Computed values

orthorhombic MgBeZn2Se4 in Ama2 by MACE-MPA-0 (machine-learned potential) → bulk modulus 59 GPa
tetragonal Ta2Ge in I4/mcm by HSEsol → density of states within about 0.2 eV of the Fermi level 0.426 states/eV per atom
monoclinic AsS2 in C2/m by r2SCAN+D3(BJ) → mean electron mass 0.61 electron masses
tetragonal CoPdCu4Zn6 in I4/mmm by hybrid DFT (HSE06) → computed band gap 0.0 eV
tetragonal CdHgTiSe4 in I-4 by DFT (LDA) → energy of formation -0.6 eV per atom
CdZr2Mo in P4/mmm by DFT (r2SCAN) → lattice constant a 3.437 Å, lattice constant c 6.878 Å, density 7.987 g/cm³, mean distance to the nearest neighbour 2.927 Å
tetragonal CaZrN2 in I-42d by DFT (r2SCAN) (remark: doubtful: the cell is unstable against strain in DFT) → shear modulus (Hill average) 24.32 GPa, Young's modulus (Hill average) 65.59 GPa, elastic constant C11 206.7 GPa, elastic constant C12 72.76 GPa, elastic constant C13 95.80 GPa, elastic constant C33 69.72 GPa
orthorhombic GeSn3TeSe3 in Imma, Imma ordered phase, 42% dissimilar pairs by DFT (r2SCAN) → energy of formation -0.3 eV per atom
Cd2TaN3 in C2/m by DFT (PBEsol) (remark: doubtful) → mean electron mass 0.65 electron masses
hexagonal Li2NbVS4 in P-6m2 by hybrid DFT (HSE06) → computed smallest direct gap 0.742 eV, hole mass (harmonic mean over directions) 0.777 m_e
orthorhombic KCO2H in Cmcm, -2% biaxial strain parallel to (100) by DFT (PBEsol) → onset of strong absorption (10 per μm) 5.596 eV, reflectance at 589 nm 5.731 %, refractive index at 589 nm 1.629, extinction coefficient at 589 nm 0.000, refractive index at 193 nm 1.468, extinction coefficient at 193 nm 0.685
rhombohedral V2TiZr2N5 in R3m by DFT (PBEsol) → energy of formation -1.6 eV per atom
Ru3Ni in I4/mmm, at 2 GPa by PBEsol+DMFT → largest lasting moment of a d shell in the paramagnet 0.179 μB, largest instantaneous moment of a d shell 1.587 μB, mass enhancement of the quasiparticles 1.329
Ca2CdSb2 in Cmc21 by DFT (LDA) (remark: doubtful: it includes the strain energy of another functional's geometry) → energy of formation -0.8 eV per atom
monoclinic In4AlN3As2 in Cm, +2% [010] uniaxial strain by DFT (r2SCAN) → longest distance from Al to its first shell of neighbours 2.061 Å, mean transverse strain -0.711 %
tetragonal Cs2Ca2PAs in P4mm by DFT (PBEsol) → volume 35 Å³ per atom
Li3NbS2Se2 in Cmm2 by vdW-DF-C09 → mean electron mass 1.68 electron masses
hexagonal SrHSeBr in P63mc by DFT (PBEsol) (remark: without LO-TO splitting) → top optical phonon 2361 cm⁻¹
trigonal VTi2Si3C6 in P3m1, -1% [11-20] uniaxial strain by DFT (PBEsol) → volume 11 Å³ per atom
MgCd2Te3 in P3m1 by DFT (PBEsol) (remark: without LO-TO splitting) → top optical phonon 256 cm⁻¹
cubic Li3Zn in Fm-3m by DFT (PBEsol) → elastic constant C44 21.96 GPa, Poisson's ratio (Hill average) 0.334
orthorhombic Ti2W2Co2NiPt in Cmmm, -0.5% biaxial strain parallel to (001) by DFT (r2SCAN) → longest distance from Pt to its first shell of neighbours 2.801 Å, strain normal to the (001) plane 0.622 %
MgBe2Zn2S5 in R3m by GAM → mean electron mass 0.30 electron masses
rhombohedral Co3PtCu in R3m, at 2.5 gigapascals by DFT (r2SCAN) → lattice constant a 2.587 Å, lattice constant c 31.18 Å, density 12.01 g/cm³, mean distance to the nearest neighbour 2.489 Å, shortest distance from Cu to its first shell of neighbours 2.527 Å, longest distance from Cu to its first shell of neighbours 2.587 Å